rev-vdW-DF2 gives MoSe4Sn (P-3m1) a density of 6.355 g/cm³, a mean distance to the nearest neighbour of 2.644 Å, a lattice constant a of 3.633 Å, a lattice constant c of 12.13 Å and a mean distance from the Se site to its 3 nearest neighbours of 2.644 Å. LDA predicts that CNTiW (P3m1) (-1% uniaxial strain parallel to [0001]) has a volume of 9.8 Å³/atom. PBEsol+U predicts that Co7MgO8 (P3m1) (+1.5% strain along the [0001] axis, no transverse cell relaxation) (remark: not the ground state) has a magnetic moment of 1.31 μB/atom. r2SCAN gives tantalum(IV) carbide (F-43m) a density of states within about 0.2 eV of the Fermi level of 0.317 states/eV per atom and a mean Fermi velocity of 7.664 10⁵ m/s. PBEsol predicts that SnOS (P213) has a volume of 15.6 Å³/atom. PET-MAD-S 1.6 (machine-learned potential) gives Bi2GeSe2Te2 (I-4m2) a lowest optical phonon at the zone centre (negative if imaginary) of -127.2 cm⁻¹. PBEsol predicts that HfTiGe2 (Pmma) has a longest distance from Ti to its first shell of neighbours of 3.094 Å. PBEsol gives C7Mo6W (P-6m2) (under biaxial strain of -0.8% in the (11-20) plane) a volume of 10.1 Å³/atom.